Calculated properties

With SevenNet-l3i5 (machine-learned potential), we obtain for La2LuSn2 (space group Immm, #71) a ΔHf of -0.71 eV atom⁻¹.

Calculations on MoSn2S6 (space group P-31m, #162) with vdW-DF2 yield a ΔHf of -0.51 eV atom⁻¹.

Calculations on Nb2Rh (space group Fmmm, #69) with GGA-PBEsol yield a ΔHf of -0.23 eV atom⁻¹.

With r2SCAN meta-GGA, we obtain for Mo5Ga2C3 (space group R-3m) a ΔHf of -0.10 eV atom⁻¹.

With vdW-DF, we obtain for Ag2MgS2 (space group P21/c, #14) a ΔHf of -0.63 eV atom⁻¹.

With HSE06 hybrid DFT, we obtain for TiPd6Bi (space group P4/mmm) (remark: doubtful: it includes the strain energy of another functional's geometry) a ΔHf of -0.59 eV atom⁻¹.

Calculations on Pb5Bi2O2 (space group P4/mmm) with DFT-LDA (remark: doubtful: it includes the strain energy of another functional's geometry) yield a ΔHf of -0.44 eV atom⁻¹.

Calculations on Ru3Ga2B2 (space group Cmmm) with TM yield a ΔHf of -0.31 eV atom⁻¹.

Calculations on Bi2GaSbTe6 (space group P1, #1) with HSE06 hybrid DFT (remark: doubtful: it includes the strain energy of another functional's geometry) yield a ΔHf of -0.22 eV atom⁻¹.

With MACE-MPA-0 (machine-learned potential), we obtain for BaSr2CaMg4Co4Ga8 (space group I4/mmm, #139) a ΔHf of -0.27 eV atom⁻¹.

Calculations on MgCu2Zn3O6 (space group P31m, #157) with r2SCAN meta-GGA yield a ΔHf of -1.43 eV atom⁻¹.

With HSE06 hybrid DFT, we obtain for trüstedtite (trinickel tetraselenide) a ΔHf of -0.33 eV atom⁻¹.

Calculations on Be2Cd2Se3Te (space group C2, #5) with GGA-PBEsol yield a ΔHf of -0.57 eV atom⁻¹.

Calculations on In3AlP2Sb2 (space group Pm) with SevenNet-l3i5 (machine-learned potential) yield a ΔHf of -0.17 eV atom⁻¹.

Calculations on C20H12N4S4 (space group C2/c, #15) with r²SCAN+D3(BJ) yield a ΔHf of 0.01 eV atom⁻¹.

With HSE06+D3(BJ), we obtain for Te3Se4 (space group C2/m) (remark: doubtful: it includes the strain energy of another functional's geometry) a ΔHf of 0.13 eV atom⁻¹.

With DFT-LDA, we obtain for FeCo4Ga3 (space group P4/mmm, #123) (remark: doubtful: it includes the strain energy of another functional's geometry) a ΔHf of -0.26 eV atom⁻¹.

With SevenNet-l3i5+D3(BJ) (machine-learned potential), we obtain for Sr2NH (space group Fd-3m) a ΔHf of -0.74 eV atom⁻¹.

With DFT-LDA, we obtain for alpha-quartz SiO2 (space group P3121) (remark: doubtful: it includes the strain energy of another functional's geometry) a ΔHf of -3.17 eV atom⁻¹. As measured, it has a formation enthalpy of -910.9 kJ/mol (low quartz (α-quartz), 298 K).

Calculations on Mg2Cd2S3Se (space group Pmm2) with GGA-PBEsol yield a ΔHf of -0.98 eV atom⁻¹.

Calculations on RuRhNiIr (space group Cmm2) with GGA-PBEsol yield a ΔHf of 0.36 eV atom⁻¹.

With optB88-vdW, we obtain for Ta3W2Al6 (space group Cmmm, #65) (remark: doubtful: it includes the strain energy of another functional's geometry) a ΔHf of -0.07 eV atom⁻¹.

With WC, we obtain for tetragonal SnTiO3 (space group P4mm, #99) a ΔHf of -2.36 eV atom⁻¹.

With r2SCAN meta-GGA, we obtain for ZrCrRh2 (space group Pmmm, #47) a ΔHf of -0.57 eV atom⁻¹.

Calculations on TiRh4Al5 (space group P4/mmm, #123) with r2SCAN meta-GGA yield a ΔHf of -1.02 eV atom⁻¹.

Calculations on Rb2K2Ag2AsP (space group P1) (P1 order with 50% unlike pairs) with AM05 (remark: doubtful: it includes the strain energy of another functional's geometry) yield a ΔHf of -0.31 eV atom⁻¹.

With rVV10, we obtain for C10H12N2Se4 (space group P-1) a ΔHf of -0.02 eV atom⁻¹.

With PET-OMat-S (machine-learned potential), we obtain for copper cobalt tin selenide (space group I-42m, #121) a ΔHf of -0.24 eV atom⁻¹.

Calculations on V2Sn (space group I4/mmm, #139) with GGA-PBEsol yield a ΔHf of -0.13 eV atom⁻¹.

Calculations on V2TiZr2N5 (space group R3m, #160) with GGA-PBEsol yield a ΔHf of -1.59 eV atom⁻¹.

Calculations on Al2NAs (space group R-3m) with r2SCAN meta-GGA yield a ΔHf of -0.22 eV atom⁻¹.

With r²SCAN+SOC, we obtain for Zr4Ti2TaBi (space group Amm2) a ΔHf of 0.01 eV atom⁻¹.